First-principles data

Y2Cr5Ga9 (No. 139) / DFT-PBE / largest spin moment on one atom: 2.960 μB
Tl4MnInF9 (No. 26) / DFT-r2SCAN / largest spin moment on one atom: 4.610 μB